DFT results

RhSrO [P4_2/mmc, #131]; PBEsol; calculated band gap: 0.00 eV
Sr2BaTeSe2 [Cc, #9]; HSE06; calculated band gap: 2.70 eV
V4CrZrC2 [Amm2, #38], m/n superlattice, m = 1, n = 1; PBEsol; calculated band gap: 0.00 eV
Ni3Mo [Pm-3m, #221]; HSE06; calculated band gap: 0.00 eV
CdMgTeSe [P4mm, #99], m/n superlattice, m = 2, n = 2; HSE06; calculated band gap: 0.00 eV
VPdPt [Pmmn], 2 + 2 superlattice; rSCAN; calculated band gap: 0.00 eV
K2BiSbS2Te2 [Pm], 3 + 3 superlattice; HSE06; calculated band gap: 1.40 eV
CoSmSi [P4/nmm, #129]; PBEsol; calculated band gap: 0.00 eV
Al2Fe4TiHf [P4/nmm, #129], m/n superlattice, m = 2, n = 2; r2SCAN; calculated band gap: 0.00 eV
NiO2, two-dimensional structure, double layer, interlayer rotation 180°, O–O eclipsed across the interface; HISS; calculated band gap: 3.61 eV
Pt3Ta [P-6m2, #187]; HSE06; calculated band gap: 0.00 eV
RhTa [P4/mmm, #123]; PBEsol; calculated band gap: 0.00 eV; vs experiment: RhTa (phase not stated): band gap = 0 eV (a metal, no gap)